When CuGa2AsSe2 [I-4m2, #119] is calculated with r2SCAN meta-GGA, the r2SCAN electronic dielectric constant is 11.67.
When BaSrMgTeO6 [F-43m, #216] is calculated with HSE06, with r2SCAN's spin-orbit correction, the calculated photodiode E_g is 4.34 eV.
When La2ZnTiO6 [P21/c] is calculated with DFT (PBEsol), the formation enthalpy is -3.06 eV/atom.
When AlB(0001) surface [R-3m, #166] is calculated with r2SCAN meta-GGA, the E_vac − E_F is 4.35 eV.
We ran r2SCAN meta-GGA on LaPdCuSi2 [I-4m2, #119] and found that its energy width of the hyperbolic regime is 0.00 eV, its chroma is 2, its CIE 1976 lightness (L*) is 71.8, its color coordinate a* is 0.00, its b* value is 2 and its minimum plasma frequency over polarization directions is 4.95 eV.
We ran r2SCAN meta-GGA on K4ReO5(110) surface [I4, #79] (remark: perhaps lowered by a distortion) and found that its specific surface energy is 0.34 J m-2.
We ran r2SCAN+rVV10 on BaGe7P12(10-11) surface [R-3, #148] and found that its specific surface energy is 0.74 J m-2.
We ran r2SCAN+rVV10 on SrBi2Te4 [R-3m] and found that its κ_ph,a (300 K, r2SCAN BTE) is 2.38 W m⁻¹ K⁻¹, its b-axis κ_l at room temperature obtained by solving the BTE with the r²SCAN functional is 2.38 W m⁻¹ K⁻¹, its lattice thermal conductivity κ_L in the c direction at room temperature from the phonon BTE with the r2SCAN functional is 0.82 W m⁻¹ K⁻¹, its κ-weighted median phonon MFP (r2SCAN, BTE, 300 K) is 28.9 nm, its r2SCAN-BTE orientationally averaged lattice thermal conductivity at room temperature in the isotopically pure limit is 1.87 W m⁻¹ K⁻¹ and its 4ph scattering rate Γ_4ph normalised by the total rate for heat-carrying modes at room temperature (BTE with r2SCAN force constants) is 8.1 %.
We ran r2SCAN meta-GGA on Ba2La2O5(30-2) surface [P2_1/c, #14] and found that its specific surface energy is 0.83 J m-2.
We ran Boltzmann equation in the hybrid HSE06, with Hf's mass set to 91.2 on m-hafnium dioxide (temperature: 300, grain: 20, mass of: Hf, mass: 91.2) and found that its orientationally averaged lattice thermal conductivity κ_lat with boundary scattering in 20 nm grains and a modified mass for one element (HSE06-BTE, T = 300 K) is 5.58 W m⁻¹ K⁻¹.
When inverse Heusler Fe2CoGa(210) surface is calculated with r2SCAN meta-GGA, the E_vac − E_F is 4.27 eV.
We ran HSE06, of the electrons alone, at long wavelengths on orthorhombic lutetium molybdate and found that its optical birefringence is 0.019 and its optical index n is 1.647.